{"compound": "C5H5BrClN", "space_group": "Pca21", "system": "at 1.5 GPa", "method": "PET-OMat-S+D3(BJ) (machine-learned potential)", "remark": "doubtful: it relaxed to a cell whose proportions differ from the given one's by over 8%; without LO-TO splitting", "ω_max(Γ) [cm-1]": 3187}
{"compound": "VZrTiS₆", "space_group": "P3m1", "system": "using the HfZrVS₆ cell parameters", "method": "HSE06", "highest spin magnetic moment among all atomic sites [μB]": 1.189}
{"compound": "Al₅CoIr₄", "space_group": "P4/mmm", "system": "+2.4% equibiaxial strain in (001)", "method": "MN15-L", "electronic DOS in a window of about ±0.2 eV centered on the Fermi energy [states/eV per atom]": 0.204, "spin polarization near EF [%]": 17.04, "highest spin magnetic moment among all atomic sites [μB]": 0.920}
{"compound": "MnScC₂", "space_group": "P4/nmm", "method": "mBEEF", "remark": "doubtful", "average volume per atom [A^3/atom]": 10.7}
{"compound": "ZnAl₅Sr₄", "space_group": "Amm2", "method": "SevenNet-0 (machine-learned potential)", "remark": "doubtful: it relaxed to a cell whose proportions differ from the given one's by over 8%", "lowest Γ-point phonon frequency excluding acoustic modes (imaginary reported as negative) [cm-1]": 37.35}
{"compound": "TaGe₂ (tantalum digermanide)", "space_group": "P4/nmm", "method": "r2SCAN", "electronic DOS in a window of about ±0.2 eV centered on the Fermi energy [states/eV per atom]": 0.351, "polycrystalline shear modulus in the Voigt-Reuss-Hill approximation [GPa]": 108.4, "VRH Young's modulus [GPa]": 264.1, "relative energy vs. the P6222 polymorph [meV/atom]": 65.46, "isotropic Poisson ratio (VRH)": 0.219, "polycrystalline longitudinal sound velocity [km/s]": 5.308}
{"compound": "Zn₃S₂Se", "space_group": "R3m", "method": "rev-vdW-DF2", "calculated bandgap energy [eV]": 1.44}
{"compound": "AlMg₄Ca₅", "space_group": "P4/mmm", "method": "PBEsol", "calculated bandgap energy [eV]": 0.00}
{"compound": "Bi3SbTe6", "space_group": "R-3m", "system": "R-3m order with 17% unlike pairs", "method": "rev-vdW-DF2", "average volume per atom [A^3/atom]": 34.2}
{"compound": "NiPt₅Fe₄", "space_group": "P4/mmm", "system": "at 1.5 GPa", "method": "BEEF-vdW", "magnetic moment per atom [μB/atom]": 1.42}
{"compound": "CrV₄", "space_group": "R-3m", "system": "[0001] axis strained uniaxially by -3%", "method": "r2SCAN", "electronic DOS in a window of about ±0.2 eV centered on the Fermi energy [states/eV per atom]": 1.414, "E_strained − E_unstrained [meV/atom]": 4.563, "σ (uniaxial, tension positive) [GPa]": -3.233}
{"compound": "C₁₈H₁₀Cl₂O₂S₂", "space_group": "P-1", "system": "[100] axis strained uniaxially by -0.75%", "method": "r2SCAN", "electron effective mass [m_e]": 6.25}